Calculations on the (112̄0) surface of ZrSiC₂ (No. 156) (thickness t = 8.2 Å) with GGA-PBE (remark: doubtful: the cells may differ in a second way, such as a distortion that only some of them made, so their differences needn't come from the stated change) yield an electron affinity of 3.10 eV.

With GGA-PBE, we obtain for the (11-20) surface of HfTa (R-3m) (9.1 Å film) an E_vac − E_F of 2.89 eV.

With GGA-PBE, we obtain for LuGe₂NbO₈ (No. 119) a second-order elastic constant C44 of 75.08 GPa, a highest Γ-point phonon frequency of the simulation cell of 855.9 1/cm, a ν_H of 0.309, a v_L (polycrystal) of 6.792 km s⁻¹, a v_t (polycrystal) of 3.572 km s⁻¹ and a Debye temperature derived from elastic moduli of 518.8 K.

With r²SCAN+rVV10, we obtain for an ultrathin sheet of BN (No. 187) (3L) a CBM effective mass of 0.49 m_0.